{"formula": "surface step CH2CH* + O* → C2H2* + OH* on the (111) face of iridium", "xc": "harmonic transition-state theory on rev-vdW-DF2", "remark": "this method missed its lab check on barriers", "log10 of the forward rate constant in s⁻¹ (200 °C, per site at unit coverages)": 1.2, "log10 of the forward rate constant in s⁻¹ (300 °C, per site at unit coverages)": 3.4, "log10 of the forward rate constant in s⁻¹ (400 °C, per site at unit coverages)": 4.9, "log10 of the backward rate constant in s⁻¹ (300 °C, per site at unit coverages)": 2.3}
{"formula": "H-elimination step cyclo[C(CH2CH3)(O)CCCHCH]* → cyclo[C(CH2CH3)(O)CCCCH]* + H* on an Ru(10-15) slab", "xc": "harmonic transition-state theory on rev-vdW-DF2", "remark": "this method missed its lab check on barriers", "log10 of the forward rate constant in s⁻¹ (200 °C)": 6.8, "log10 of the forward rate constant in s⁻¹ (300 °C)": 7.9, "log10 of the forward rate constant in s⁻¹ (400 °C)": 8.8, "log10 of the backward rate constant in s⁻¹ (300 °C, per site at unit coverages)": 6.9}
{"formula": "the reaction AlH(hfac)* → AlH* + hfac* on Rh(111)", "case": "hfac: hexafluoroacetylacetonate", "xc": "harmonic transition-state theory on rev-vdW-DF2", "remark": "this method missed its lab check on barriers; only an estimate, as no saddle converged", "log10 of the forward rate constant in s⁻¹ (200 °C)": -4.2, "log10 of the forward rate constant in s⁻¹ (300 °C)": -1.1, "log10 of the forward rate constant in s⁻¹ (400 °C)": 1.0, "log10 of the backward rate constant in s⁻¹ (300 °C, per site at unit coverages)": 10.1}
{"formula": "elementary step CH2CC* + * → CHCC* + H* on Mo(111)", "xc": "harmonic transition-state theory on r2SCAN+rVV10//rev-vdW-DF2", "remark": "the same calculation in rev-vdW-DF2 missed its lab check on barriers", "log10 of the forward rate constant in s⁻¹ (200 °C)": 6.9, "log10 of the forward rate constant in s⁻¹ (300 °C)": 8.0, "log10 of the forward rate constant in s⁻¹ (400 °C)": 8.8, "log10 of the backward rate constant in s⁻¹ (300 °C, per site at unit coverages)": 5.5}
{"formula": "reaction Ta((CH3)3CNH)N* → TaN* + (CH3)3CNH* on N-terminated ε-TaN(10-11)", "xc": "harmonic transition-state theory on RPBE//rev-vdW-DF2", "remark": "an earlier saddle may be higher", "log10 of the forward rate constant in s⁻¹ (200 °C)": 6.3, "log10 of the forward rate constant in s⁻¹ (300 °C)": 7.6, "log10 of the forward rate constant in s⁻¹ (400 °C)": 8.4, "log10 of the backward rate constant in s⁻¹ (300 °C, per site at unit coverages)": 6.7}
{"formula": "elementary step CH3CHCHC(CH3)O* → CH3CCHC(CH3)O* + H* at the Al/Sc-terminated (111) surface of Al3Sc", "xc": "harmonic transition-state theory on r2SCAN+rVV10//rev-vdW-DF2", "remark": "the same calculation in rev-vdW-DF2 missed its lab check on barriers", "log10 of the forward rate constant in s⁻¹ (200 °C)": 4.9, "log10 of the forward rate constant in s⁻¹ (300 °C)": 6.4, "log10 of the forward rate constant in s⁻¹ (400 °C)": 7.5, "log10 of the backward rate constant in s⁻¹ (300 °C, per site at unit coverages)": 3.4, "log10 of the reaction probability per collision from the gas (300 °C)": 0.0}
{"formula": "surface reaction between N(CH3)2* and NH3* giving HN(CH3)2* and NH2* on tungsten (110)", "xc": "harmonic transition-state theory on rev-vdW-DF2", "remark": "this method missed its lab check on barriers", "log10 of the forward rate constant in s⁻¹ (200 °C, per site at unit coverages)": 5.3, "log10 of the forward rate constant in s⁻¹ (300 °C, per site at unit coverages)": 6.4, "log10 of the forward rate constant in s⁻¹ (400 °C, per site at unit coverages)": 7.3, "log10 of the backward rate constant in s⁻¹ (300 °C, per site at unit coverages)": 6.4}
{"formula": "elementary step NH3* → NH2* + H* at the Co/Si-terminated (100) surface of CoSi", "xc": "harmonic transition-state theory on rev-vdW-DF2", "remark": "this method missed its lab check on barriers", "log10 of the forward rate constant in s⁻¹ (200 °C)": 1.5, "log10 of the forward rate constant in s⁻¹ (300 °C)": 3.4, "log10 of the forward rate constant in s⁻¹ (400 °C)": 4.7, "log10 of the backward rate constant in s⁻¹ (300 °C, per site at unit coverages)": 3.6, "log10 of the reaction probability per collision from the gas (300 °C)": -2.5}
{"formula": "reaction Al(CH3CH(CH2)CH3)(N(CH3)2)* → Al(N(CH3)2)* + CH3CH(CH2)CH3* on Al-terminated Al3Ta(110)", "xc": "harmonic transition-state theory on r2SCAN+rVV10//rev-vdW-DF2", "remark": "the same calculation in rev-vdW-DF2 missed its lab check on barriers", "log10 of the forward rate constant in s⁻¹ (200 °C)": 0.1, "log10 of the forward rate constant in s⁻¹ (300 °C)": 2.2, "log10 of the forward rate constant in s⁻¹ (400 °C)": 3.7, "log10 of the backward rate constant in s⁻¹ (300 °C, per site at unit coverages)": 10.9}
{"formula": "TiSi2(131) surface step SiH2F2(ad) → SiHF2(ad) + H(ad) (Strukturbericht C54, Si/Ti-terminated, cell edges a < b < c)", "xc": "harmonic transition-state theory on RPBE//rev-vdW-DF2", "log10 of the forward rate constant in s⁻¹ (200 °C)": 13.0, "log10 of the forward rate constant in s⁻¹ (300 °C)": 13.0, "log10 of the forward rate constant in s⁻¹ (400 °C)": 13.0, "log10 of the backward rate constant in s⁻¹ (300 °C, per site at unit coverages)": 9.1, "log10 of the reaction probability per collision from the gas (300 °C)": -0.1}
{"formula": "surface step HCl* + O* → OH* + Cl* over Si-terminated NbSi2(10-12)", "xc": "harmonic transition-state theory on r2SCAN+rVV10//rev-vdW-DF2", "remark": "the same calculation in rev-vdW-DF2 missed its lab check on barriers; the surface itself rearranges", "log10 of the forward rate constant in s⁻¹ (200 °C, per site at unit coverages)": 10.6, "log10 of the forward rate constant in s⁻¹ (300 °C, per site at unit coverages)": 10.7, "log10 of the forward rate constant in s⁻¹ (400 °C, per site at unit coverages)": 10.8, "log10 of the backward rate constant in s⁻¹ (300 °C, per site at unit coverages)": 2.4}
{"formula": "SiH2I* → SiHI* + H* on the Si-terminated Mo5Si3(110) surface", "xc": "harmonic transition-state theory on rev-vdW-DF2", "remark": "this method missed its lab check on barriers", "log10 of the forward rate constant in s⁻¹ (200 °C)": 6.0, "log10 of the forward rate constant in s⁻¹ (300 °C)": 7.3, "log10 of the forward rate constant in s⁻¹ (400 °C)": 8.2, "log10 of the backward rate constant in s⁻¹ (300 °C, per site at unit coverages)": 6.0}
{"formula": "the reaction SiHBr3* → SiBr3* + H* on Si-terminated TaSi2(10-12)", "xc": "harmonic transition-state theory on rev-vdW-DF2", "remark": "this method missed its lab check on barriers; the saddle is mainly another motion than the bond's breaking", "log10 of the forward rate constant in s⁻¹ (200 °C)": 11.7, "log10 of the forward rate constant in s⁻¹ (300 °C)": 11.8, "log10 of the forward rate constant in s⁻¹ (400 °C)": 11.9, "log10 of the backward rate constant in s⁻¹ (300 °C, per site at unit coverages)": 2.8, "log10 of the reaction probability per collision from the gas (300 °C)": -1.1}
{"formula": "reaction Al(C2H5)(Cp)* → Al(Cp)* + C2H5* on Al-terminated RuAl(100)", "xc": "harmonic transition-state theory on optB88-vdW//rev-vdW-DF2", "remark": "the same calculation in rev-vdW-DF2 missed its lab check on barriers", "log10 of the forward rate constant in s⁻¹ (200 °C)": 7.3, "log10 of the forward rate constant in s⁻¹ (300 °C)": 8.6, "log10 of the forward rate constant in s⁻¹ (400 °C)": 9.5, "log10 of the backward rate constant in s⁻¹ (300 °C, per site at unit coverages)": 10.0}
{"formula": "elementary step CH2CHCCH* + * → CHCHCCH* + H* on Cu(111)", "xc": "harmonic transition-state theory on optB88-vdW//rev-vdW-DF2", "remark": "the same calculation in rev-vdW-DF2 missed its lab check on barriers", "log10 of the forward rate constant in s⁻¹ (200 °C)": -0.7, "log10 of the forward rate constant in s⁻¹ (300 °C)": 1.6, "log10 of the forward rate constant in s⁻¹ (400 °C)": 3.3, "log10 of the backward rate constant in s⁻¹ (300 °C, per site at unit coverages)": 7.3, "log10 of the reaction probability per collision from the gas (300 °C)": -4.7}
{"formula": "the reaction CH2CCHCHCHCHCHCH* → CHCHCHCHCHCHCCH* + H* on Al-terminated θ-CuAl2(001)", "xc": "harmonic transition-state theory on rev-vdW-DF2", "remark": "this method missed its lab check on barriers", "log10 of the forward rate constant in s⁻¹ (200 °C)": -4.0, "log10 of the forward rate constant in s⁻¹ (300 °C)": -1.0, "log10 of the forward rate constant in s⁻¹ (400 °C)": 1.1, "log10 of the backward rate constant in s⁻¹ (300 °C, per site at unit coverages)": 1.4}